PBEsol gives the (11-20) surface of InBNSb (P3m1) (5.4 Å film) an avg. NN distance rNN of 1.812 Å, a film thickness (nucleus to nucleus) of 4.174 Å and a minimum distance between any two atoms of 1.368 Å.
PBE predicts that a (110)-oriented surface of tetragonal Ti₃NbN₄ (P4/mmm) (d_slab = 10.8 Å) has an avg. NN distance rNN of 2.081 Å, a film thickness (nucleus to nucleus) of 9.009 Å and a minimum distance between any two atoms of 2.005 Å.
r2SCAN gives the (100) surface of Hg5Se4Te (I-4m2) (8.8 Å film) an avg. NN distance rNN of 2.627 Å, a film thickness (nucleus to nucleus) of 7.397 Å and a minimum distance between any two atoms of 2.593 Å.
PBE gives the (100) surface of Cu2ZnPbS4 (I-4) (8.3 Å film) an avg. NN distance rNN of 2.316 Å, a film thickness (nucleus to nucleus) of 7.676 Å and a minimum distance between any two atoms of 2.124 Å.